strained cells' stresses (r2SCAN+rVV10) gives RbCaAs (P63/mmc) (temperature: 900, bands: hse06, carriers: holes, doping: 19) a longitudinal modulus, as AMSET was given it of 65 GPa.